Calculated properties

## hydroxylated monoclinic HfO2 (-111) facet with 2.3 terminal OH and 2.3 μ-OH groups per nm², F atom (bonded to C; F-C 1.36 Å; one of 4 alike) of intact adsorbed hexafluorobutadiene, coverage = 0.76/nm2
r2SCAN ΔSCF on r2SCAN+rVV10 geometries results
remark: not checked against measurements; a bond of the surface opens
ΔBE(F 1s) vs. F bonded to C at 1.35 Å in C4F6(g): -2.05 eV
initial-state part of the F 1s shift (relative to F bonded to C in gaseous C4F6, 1.35 Å from its heavy neighbour): -0.82 eV
final-state (screening) part of the F 1s shift (relative to F bonded to C in gaseous C4F6, 1.35 Å from its heavy neighbour): -1.23 eV